formula & system & theory & remark & result \\
\hline
β-Si₃N₄(0001) with OH and NH coverages of 6.0 and 6.0 nm⁻² & etch step (*N)2(*NH)SiF + HF(g) → (*N)(*NH)SiF2 + *NH (HF breaking the Si-N back bond (to *N)), 1.50 nm² slab model & RPBE//r²SCAN+rVV10 & r2SCAN+rVV10 missed its lab check on barriers; the saddle may be that of another motion; the surface is metastable, as it has a lower form & Ea (from the adsorbed state) 1.36 eV; TS energy relative to isolated reactants 1.15 eV; reverse activation barrier 0.22 eV \\
amorphous In-Ga-Zn oxide (In:Ga:Zn = 2:2:1) & O atom (of a hydroxyl; neighbours Ga at 1.88 Å (which has 4 O), Ga at 1.96 Å (4 O); H at 0.991 Å; 0.99 Å from the defect) at interstitial H (charge +1; as a hydroxyl; nearest metals Ga at 2.4 Å, Ga at 2.4 Å, In at 2.9 Å, In at 3.1 Å and Ga at 3.1 Å) & r2SCAN & not checked against measurements; a learned potential made the glass; without the cell's charged background, about 0.2 eV higher per unit of positive charge; with the core hole its sign may differ & initial-state O 1s core-level binding energy shift relative to the O average in the defect-free film 0.86 eV; O 1s binding energy shift without final-state effects, relative to the same atom in the absence of the defect 1.28 eV \\
gas-phase dissociation MgCpH → MgH + Cp & - & PBE0-D3(BJ)//ωB97X-D3(BJ) & not checked against measurements & bond dissociation energy D_0 3.53 eV \\
gaseous B(SiMe3)Cl2 & name: dichloro(trimethylsilyl)borane & ωB97M-V//ωB97X-D3(BJ) & - & contribution from outside the free atoms' occupied shells to the orbital emptied by vertical ionisation 5 %; √⟨r²⟩ of the orbital emptied upon vertical ionization 2.1 Å \\
amorphous Al₂O₃ film surface with an areal OH density of 7.2/nm² & reaction O-H* + AlMe2(OiPr) → O-AlMe2* + iPrOH (AlMe2(OiPr) = isopropoxodimethylaluminium), slab cell with a surface area of 1.11 nm² & r²SCAN+rVV10 & this method missed its lab check on barriers; an unconfirmed saddle; includes a surface proton's move; one patch of a glass that a learned potential made; the slab has a lower form & activation barrier relative to the adsorbed state 0.25 eV \\
breaking of the Si-N bond by NH₂O⁻(aq) in SiN_x modeled as the cluster Si(OH)₃-NH₂ & 3 extra explicit H2O, [etchant] = 1 M, associative pathway & ωB97M-V/C-PCM//B3LYP-D4 & this method missed its lab check; the change with temperature is unreliable; ωB97M-V's Si-N barriers are far below those from measured etch rates & lg(k/s⁻¹) per bond from Eyring theory at 80 °C and c(etchant) = 1 mol/L 6.5 \\
H interstitial in an amorphous Ga-Zn mixed oxide (Ga:Zn = 1:1 by moles of metal) & charge: -1, H–Zn bonds: 1.59 Å and 1.79 Å, nearest O to H: 2.40 Å & r2SCAN & a learned potential made the glass; this method's wavenumbers just missed their lab check & largest harmonic wavenumber of the hydrogen vibrations 1700 cm^-1; QB(H) -0.40 e \\
Mn at the symmetric [12̄10] tilt grain boundary with (101̄2) boundary plane in hcp Ru & A = 0.69 nm² per solute & r2SCAN & not checked against measurements & E(solute at its as-cleaved free-surface site) − E(solute on a substitutional site in bulk Ru) -0.59 eV \\